DFT results

Q: What does harmonic transition-state theory on r2SCAN+rVV10//rev-vdW-DF2 give for the reaction Mo(PhEt)2* → Mo(cyclo[C(CHCH3)CHCHCHCHCH])(PhEt)* + H* on Mo(110) precovered with 9.1 NH per nm² (1.75 nm² cell, PhEt: ethylbenzene) (remark: the same calculation in rev-vdW-DF2 missed its lab check on clean surfaces' barriers; the layer rearranges into a higher form than its reference, and a lower one may exist; any barrier to entering the layer is left out; may be too fast, as any rise to the separated fragments isn't counted)?
A: The base-10 logarithm of the reaction probability per incident gas molecule at 300 °C, if not blocked by the layer is 0.0.